DFT results

With WC, we obtain for tetragonal Zn2IrMg (No. 119) a calculated bandgap of 0.00 eV.

Calculations on trigonal Ag2RbFrTe2 (No. 164) (under +2.25% shear between [11-20] and [1-100]) with mTASK yield a calculated bandgap of 1.57 eV.

Calculations on trigonal Cu2LaCaAs2 (No. 164) (with the lattice vectors of CaLaPd2As2) with DFT-HSE06 yield a calculated bandgap of 0.00 eV.

Calculations on tetragonal MoZrSi6 (No. 123) (with the lattice vectors of ZrMoAl6) with DFT-PBEsol yield a calculated bandgap of 0.00 eV.

Calculations on rhombohedral AlGa7P8 (No. 160) with r²SCANh yield a calculated bandgap of 2.31 eV.

With r²SCANh, we obtain for monoclinic In2MgS2Te2 (No. 5) a calculated bandgap of 2.07 eV.

With r²SCAN+SOC, we obtain for InTi2C MAX phase (uniaxial strain ε = -0.75% along [0001]) a calculated bandgap of 0.00 eV. When unstrained InTi2C (P63/mmc) is measured, the band gap is 0 eV (a metal, no gap).

Calculations on monoclinic Ba2O5I (No. 5) (with the lattice vectors of Sr2O5I) with DFT-PBEsol yield a calculated bandgap of 0.00 eV.

With DFT (LDA), we obtain for tetragonal Mo2LaC2 (No. 139) a calculated bandgap of 0.00 eV.

With DD-r²SCANH, we obtain for trigonal InGeO3 (No. 162) a calculated bandgap of 3.98 eV.

With DFT-HSE06, we obtain for hexagonal molybdenum dinitride (No. 187) (+2.25% (0001) biaxial strain) a calculated bandgap of 1.14 eV.

With PBEsol+SOC, we obtain for cubic TlLi3 (No. 225) (-0.5% (111) biaxial strain) a calculated bandgap of 0.00 eV.

With TPSSh, we obtain for monoclinic PtBaAs2O8 (No. 12) a calculated bandgap of 2.68 eV.

With AM05, we obtain for NaHTe (P21/m) a calculated bandgap of 2.17 eV.

With r²SCAN+D3(BJ), we obtain for tetragonal Al4GaP5 (No. 82) a calculated bandgap of 1.92 eV.

Calculations on BaSrPtBr (P21/m) with HSEsol yield a calculated bandgap of 0.00 eV.